Task: estimate the r2SCAN meta-GGA result for YNiSi3 (space group Cmmm).
Answer: temperature coefficient of resistance (TCR) at 300 K 0.37 % per K, specific electrical resistance at 77 K 4.1 μΩ cm, resistivity of a 8 nm nanowire along the most favorable of the three axes at 300 K 32 μΩ cm, current-weighted carrier mean free path ℓ (300 K) 7.9 nm, Drude momentum relaxation time at 300 K 9.5 fs and κ_e (Wiedemann–Franz, 300 K) 25 W/(m K)

Task: estimate the PBEsol with spin–orbit coupling result for Hf5MnZn4 (space group P4/mmm).
Answer: temperature coefficient of resistance (TCR) at 300 K 0.36 % per K, specific electrical resistance at 77 K 6.9 μΩ cm, resistivity of a 8 nm nanowire along the most favorable of the three axes at 300 K 61 μΩ cm, current-weighted carrier mean free path ℓ (300 K) 9.7 nm, Drude momentum relaxation time at 300 K 25 fs and κ_e (Wiedemann–Franz, 300 K) 18 W/(m K)

Task: estimate the r2SCAN meta-GGA result for Sc3NiPt2In3 (space group P-62m).
Answer: temperature coefficient of resistance (TCR) at 300 K 0.36 % per K, specific electrical resistance at 77 K 6.8 μΩ cm, resistivity of a 8 nm nanowire along the most favorable of the three axes at 300 K 25 μΩ cm, current-weighted carrier mean free path ℓ (300 K) 4.5 nm, Drude momentum relaxation time at 300 K 8.2 fs and κ_e (Wiedemann–Franz, 300 K) 19 W/(m K)

Q: What does r2SCAN meta-GGA give for LaOsGe3 (space group I4mm)?
A: The temperature coefficient of resistance (TCR) at 300 K is 0.36 % per K, the specific electrical resistance at 77 K is 5.6 μΩ cm, the resistivity of a 8 nm nanowire along the most favorable of the three axes at 300 K is 35 μΩ cm, the current-weighted carrier mean free path ℓ (300 K) is 6.6 nm, the Drude momentum relaxation time at 300 K is 11 fs and the κ_e (Wiedemann–Franz, 300 K) is 22 W/(m K).

Task: estimate the PBEsol with spin–orbit coupling result for Nb3Au2 (space group I4/mmm).
Answer: temperature coefficient of resistance (TCR) at 300 K 0.36 % per K, specific electrical resistance at 77 K 4.3 μΩ cm, resistivity of a 8 nm nanowire along the most favorable of the three axes at 300 K 37 μΩ cm, current-weighted carrier mean free path ℓ (300 K) 5.4 nm, Drude momentum relaxation time at 300 K 9.6 fs and κ_e (Wiedemann–Franz, 300 K) 26 W/(m K)

Q: What does r2SCAN meta-GGA give for Ti4C3O (space group R-3m)?
A: The temperature coefficient of resistance (TCR) at 300 K is 0.46 % per K, the specific electrical resistance at 77 K is 2.3 μΩ cm, the resistivity of a 8 nm nanowire along the most favorable of the three axes at 300 K is 46 μΩ cm, the current-weighted carrier mean free path ℓ (300 K) is 4.9 nm, the Drude momentum relaxation time at 300 K is 8.9 fs and the κ_e (Wiedemann–Franz, 300 K) is 19 W/(m K).

Q: What does r2SCAN meta-GGA give for Ni5Ga3 (space group Cmmm)?
A: The temperature coefficient of resistance (TCR) at 300 K is 0.37 % per K, the specific electrical resistance at 77 K is 2.0 μΩ cm, the resistivity of a 8 nm nanowire along the most favorable of the three axes at 300 K is 27 μΩ cm, the current-weighted carrier mean free path ℓ (300 K) is 11 nm, the Drude momentum relaxation time at 300 K is 21 fs and the κ_e (Wiedemann–Franz, 300 K) is 53 W/(m K).

Task: estimate the r2SCAN meta-GGA result for TiV3Ga2C2 (space group P3m1).
Answer: temperature coefficient of resistance (TCR) at 300 K 0.43 % per K, specific electrical resistance at 77 K 2.8 μΩ cm, resistivity of a 8 nm nanowire along the most favorable of the three axes at 300 K 41 μΩ cm, current-weighted carrier mean free path ℓ (300 K) 6.3 nm, Drude momentum relaxation time at 300 K 17 fs and κ_e (Wiedemann–Franz, 300 K) 23 W/(m K)

Q: What does PBEsol with spin–orbit coupling give for Li2IrSi3 (space group P6_3/mmc)?
A: The temperature coefficient of resistance (TCR) at 300 K is 0.40 % per K, the specific electrical resistance at 77 K is 3.8 μΩ cm, the current-weighted carrier mean free path ℓ (300 K) is 5.5 nm, the Drude momentum relaxation time at 300 K is 8.9 fs, the κ_e (Wiedemann–Franz, 300 K) is 21 W/(m K) and the plasma energy ħω_p is 3.9 eV.

Task: estimate the r2SCAN meta-GGA result for WCoP2 (space group P63/mmc).
Answer: temperature coefficient of resistance (TCR) at 300 K 0.39 % per K, specific electrical resistance at 77 K 3.3 μΩ cm, resistivity of a 8 nm nanowire along the most favorable of the three axes at 300 K 27 μΩ cm, current-weighted carrier mean free path ℓ (300 K) 5.0 nm, Drude momentum relaxation time at 300 K 9.3 fs and κ_e (Wiedemann–Franz, 300 K) 28 W/(m K)

Q: What does r2SCAN meta-GGA give for NdMg12 (space group I4/mmm)?
A: The temperature coefficient of resistance (TCR) at 300 K is 0.37 % per K, the specific electrical resistance at 77 K is 1.9 μΩ cm, the resistivity of a 8 nm nanowire along the most favorable of the three axes at 300 K is 17 μΩ cm, the current-weighted carrier mean free path ℓ (300 K) is 17 nm, the Drude momentum relaxation time at 300 K is 21 fs and the κ_e (Wiedemann–Franz, 300 K) is 58 W/(m K).

Q: What does PBEsol with spin–orbit coupling give for Sc2Ga2Te (space group R-3m)?
A: The temperature coefficient of resistance (TCR) at 300 K is 0.37 % per K, the specific electrical resistance at 77 K is 3.4 μΩ cm, the resistivity of a 8 nm nanowire along the most favorable of the three axes at 300 K is 67 μΩ cm, the current-weighted carrier mean free path ℓ (300 K) is 17 nm, the Drude momentum relaxation time at 300 K is 28 fs and the κ_e (Wiedemann–Franz, 300 K) is 30 W/(m K).

Task: estimate the r2SCAN meta-GGA result for fcc Li.
Answer: temperature coefficient of resistance (TCR) at 300 K 0.38 % per K, specific electrical resistance at 77 K 1.1 μΩ cm, resistivity of a 8 nm nanowire along the most favorable of the three axes at 300 K 19 μΩ cm, current-weighted carrier mean free path ℓ (300 K) 12 nm, Drude momentum relaxation time at 300 K 12 fs and κ_e (Wiedemann–Franz, 300 K) 84 W/(m K)

Q: What does PBEsol with spin–orbit coupling give for Mg4Ir2GeSi (space group P-6m2)?
A: The temperature coefficient of resistance (TCR) at 300 K is 0.38 % per K, the specific electrical resistance at 77 K is 1.9 μΩ cm, the resistivity of a 8 nm nanowire along the most favorable of the three axes at 300 K is 18 μΩ cm, the current-weighted carrier mean free path ℓ (300 K) is 14 nm, the Drude momentum relaxation time at 300 K is 16 fs and the κ_e (Wiedemann–Franz, 300 K) is 56 W/(m K).

Q: What does PBEsol with spin–orbit coupling give for BaSn (space group Cmcm)?
A: The temperature coefficient of resistance (TCR) at 300 K is 0.34 % per K, the specific electrical resistance at 77 K is 15 μΩ cm, the resistivity of a 8 nm nanowire along the most favorable of the three axes at 300 K is 66 μΩ cm, the current-weighted carrier mean free path ℓ (300 K) is 9.0 nm, the Drude momentum relaxation time at 300 K is 21 fs and the κ_e (Wiedemann–Franz, 300 K) is 11 W/(m K).

Task: estimate the PBEsol with spin–orbit coupling result for Sc4SbS2 (space group Cmcm).
Answer: temperature coefficient of resistance (TCR) at 300 K 0.37 % per K, specific electrical resistance at 77 K 11 μΩ cm, resistivity of a 8 nm nanowire along the most favorable of the three axes at 300 K 76 μΩ cm, current-weighted carrier mean free path ℓ (300 K) 5.2 nm, Drude momentum relaxation time at 300 K 16 fs and κ_e (Wiedemann–Franz, 300 K) 10 W/(m K)